{"compound": "gas-phase TS for protolytic formation of Al(CH3S)(CH3)2 from Al(CH3)3 and CH3SH with release of CH4", "system": "reaction path with spin multiplicity 1", "method": "ωB97X-D3(BJ)", "length of the Al-C bond being cleaved [angstrom]": 2.10, "MBO(Al–C) for the breaking bond": 0.70, "length of the H-S bond being cleaved [angstrom]": 1.57, "MBO(H–S) for the breaking bond": 0.54, "length of the forming Al–S bond [angstrom]": 2.38, "Mayer bond order of the forming Al-S bond": 0.60}
{"compound": "reactant complex of the gas-phase ligand exchange MoHCp(CO)3 + AlCl3 → MoHCl(CO)3 + AlCpCl2", "system": "spin singlet", "method": "ωB97X-D3(BJ)", "distance between the Al and C atoms that become bonded in the reaction [angstrom]": 3.36, "Mayer bond order of the new Al–C bond made by the reaction": 0.00}
{"compound": "gas-phase TS for protolytic formation of Al(NH2)2Cl from Al(CH3)(NH2)Cl and NH3 with release of CH4", "system": "reaction path with spin multiplicity 1", "method": "ωB97X-D3(BJ)", "length of the Al-C bond being cleaved [angstrom]": 2.14, "MBO(Al–C) for the breaking bond": 0.63, "length of the H-N bond being cleaved [angstrom]": 1.35, "MBO(H–N) for the breaking bond": 0.38, "length of the forming Al–N bond [angstrom]": 1.90, "Mayer bond order of the forming Al-N bond": 0.75}
{"compound": "gas-phase ligand exchange NiCp(NO) + AlH3 → NiH(NO) + AlH2Cp", "method": "ωB97X-D3(BJ)", "length of the newly formed Al–C bond in the second product [angstrom]": 2.23, "second-product Mayer bond order for the newly created Al–C bond": 1.88, "charge on the aluminum centre in the second product by Hirshfeld partitioning [e]": 0.40}
{"compound": "the reactant complex of the gas-phase ligand exchange PtH(MeCp)(CH3)2 + AlH3 → PtH2(MeCp)(CH3) + AlH2(CH3)", "system": "singlet", "method": "ωB97X-D3(BJ)", "distance between the Al and C atoms that become bonded in the reaction [angstrom]": 3.07, "Mayer bond order of the new Al–C bond made by the reaction": 0.04}
{"compound": "gas-phase TS for protolytic formation of Al(C2H5)(CH3O)2 from Al(C2H5)2(CH3O) and CH3OH with release of C2H6", "system": "reaction path with spin multiplicity 1", "method": "ωB97X-D3(BJ)", "length of the Al-C bond being cleaved [angstrom]": 2.12, "MBO(Al–C) for the breaking bond": 0.68, "length of the H-O bond being cleaved [angstrom]": 1.18, "MBO(H–O) for the breaking bond": 0.49, "length of the forming Al–O bond [angstrom]": 1.87, "Mayer bond order of the forming Al-O bond": 0.62}
{"compound": "transition state of the gas-phase ligand exchange Ru(CH3)Cp(CO)2 + AlCl3 → Ru(CH3)Cl(CO)2 + AlCpCl2", "system": "reaction step 1 of 2 on the singlet potential energy surface", "method": "ωB97X-D3(BJ)", "distance between the Al and C atoms that become bonded in the reaction [angstrom]": 2.12, "Mayer bond order of the new Al–C bond made by the reaction": 0.58}
{"compound": "gas-phase TS for protolytic formation of AlClI2 from Al(CH3)ClI and HI with release of CH4", "system": "reaction path with spin multiplicity 1", "method": "ωB97X-D3(BJ)", "length of the Al-C bond being cleaved [angstrom]": 2.01, "MBO(Al–C) for the breaking bond": 0.89, "length of the H-I bond being cleaved [angstrom]": 1.77, "MBO(H–I) for the breaking bond": 0.63, "length of the forming Al–I bond [angstrom]": 2.73, "Mayer bond order of the forming Al-I bond": 0.56}
{"compound": "Al(CH3)F2 + HF → AlF3 + CH4 (gas-phase protonolysis)", "method": "ωB97X-D3(BJ)", "Al–C bond distance (reacting bond, first reactant) [angstrom]": 1.92, "MBO(Al–C) for the reacting bond in the first reactant": 1.13, "atomic charge of Al in the first reactant from Hirshfeld population analysis [e]": 0.73, "length of the reacting H–F bond in the second reactant [angstrom]": 0.93, "MBO(H–F) for the reacting bond in the second reactant": 0.97}
{"compound": "reactant complex of the gas-phase ligand exchange AlH(C2H5)2 + AlH3 → AlH2(C2H5) + AlH2(C2H5)", "system": "spin singlet", "method": "ωB97X-D3(BJ)", "distance between the Al and C atoms that become bonded in the reaction [angstrom]": 3.86, "Mayer bond order of the new Al–C bond made by the reaction": 0.00}
{"compound": "product complex for the gas-phase ligand-exchange reaction AlH(CH3)2 + BBr3 → AlH(CH3)Br + BBr2CH3", "system": "spin singlet", "method": "ωB97X-D3(BJ)", "scissile Al–C bond distance [angstrom]": 3.65, "aluminum-carbon bond order from Mayer analysis for the bond that the reaction breaks": 0.00, "scissile B–Br bond distance [angstrom]": 3.94, "boron-bromine bond order from Mayer analysis for the bond that the reaction breaks": 0.00, "distance between the Al and Br atoms that become bonded in the reaction [angstrom]": 2.25, "Mayer bond order of the new Al–Br bond made by the reaction": 1.17}
{"compound": "reactant complex of the protolysis reaction AlH(CH3)2 + (CH3)2NNH2 → AlH(CH3N(CH3)NH)(CH3) + CH4 in the gas phase", "system": "spin singlet", "method": "ωB97X-D3(BJ)", "scissile Al–C bond distance [angstrom]": 1.98, "aluminum-carbon bond order from Mayer analysis for the bond that the reaction breaks": 1.03, "scissile H–N bond distance [angstrom]": 1.02, "hydrogen-nitrogen bond order from Mayer analysis for the bond that the reaction breaks": 0.97, "distance between the Al and N atoms that become bonded in the reaction [angstrom]": 2.05, "Mayer bond order of the new Al–N bond made by the reaction": 0.52}
{"compound": "reactant complex of the gas-phase ligand exchange Pt(CH3)2(cod) + Al(N(CH3)2)3 → Pt(N(CH3)2)(CH3)(cod) + Al(N(CH3)2)2(CH3)", "system": "singlet; cod: 1,5-cyclooctadiene", "method": "ωB97X-D3(BJ)", "distance between the Al and C atoms that become bonded in the reaction [angstrom]": 3.56, "Mayer bond order of the new Al–C bond made by the reaction": 0.04}